Computed values

DD-RSH-CAM gives MgSe₂Zn (space group P4̄m2) ((001) in-plane biaxial strain of +2.25%, no out-of-plane cell relaxation) a calculated minimum direct band gap of 3.166 eV.